DFT-r2SCAN run on Zn3Se2Te (Imm2), (001) in-plane biaxial strain of -1.5% finished: E_strained − E_unstrained = 2.729 meV/atom, half-trace of the in-plane stress tensor (compression negative) = -1.207 GPa
LDA (VWN)+SOC run on Ca2AuAs (Fm-3m) (remark: doubtful: the gap is so narrow that the bands may be crossed or inverted) finished: computed band gap = 0.03 eV
DFT (LDA) run on Sr3ZnO4 (Cmmm) finished: formation energy per atom = -2.60 eV atom⁻¹
DFT-PBEsol run on BiGaF6 (R-3), (11-20) in-plane biaxial strain of -1% finished: softest optical mode frequency at q = 0 (negative if unstable) = 106.0 cm^-1
DFT-HSE06 run on FeAsO4 (I41md) (remark: doubtful: the run may have ended in a false, metastable or unconverged electronic or spin state) finished: net magnetic moment μ = 0.17 μB/atom
DFT-HSE06 run on Cu2GeS2Te (Imm2), -1% uniaxial strain along [010] finished: computed Eg (direct) = 1.315 eV, E_strained − E_unstrained = 0.636 meV/atom, uniaxial stress (tension positive) = -0.967 GPa
DFT-PBEsol run on Mg2Zn4S2Te3Se (C2) (remark: doubtful) finished: total (electronic + ionic) dielectric constant = 9.9
WC run on Ti6Fe4ZnIn (I4/mmm) finished: DOS within ~0.4 eV of EF = 0.744 states/eV per atom